DFT results

Crystal & Space group & System & Theory & Remark & Result \\
\hline
TaNb3 & Fm-3m & (110) surface, 11.7 Å film & WC & doubtful: it includes the strain energy of another functional's geometry & surface energy 2.44 J/m² \\
Ti6CN5 & C2/m & (010) surface, 9.0 Å film & GGA-PBE & - & mean distance to the nearest neighbour 2.058 Å; distance between the film's outermost nuclei 7.466 Å; shortest distance between two atoms 1.998 Å \\